First-principles data

Formula, Symmetry, Method, Remark, Energy of mixing from HfTi2In and HfZr2In in the P4/mmm structure [meV/atom]
Hf2Zr3TiIn2, Fmmm, vdW-DF-cx, doubtful: it includes the strain energy of another functional's geometry, 12.39